Computed values

Crystal, Symmetry, System, Functional, Remark, Result
monoclinic hafnium oxide, "P2₁/c, no. 14", P in an interstitial position, DFT-HSE06, a lower state may be missing; the host's gap may be too narrow; this method missed its lab check, trap level Et − Ev (+1/+3) 3.60 eV; trap depth Ec − Et (+1/+3) 2.08 eV; trap level Et − Ev (−1/+1) 4.17 eV; trap depth Ec − Et (−1/+1) 1.51 eV; trap level Et − Ev (−3/−1) 4.48 eV; trap depth Ec − Et (−3/−1) 1.21 eV
3C-silicon carbide, "F4̄3m, no. 216", Zr replacing C, DD-RSH-CAM, less sure for a partly filled d or f shell, trap level Et − Ev (+2/+3) 0.62 eV; trap depth Ec − Et (+2/+3) 1.83 eV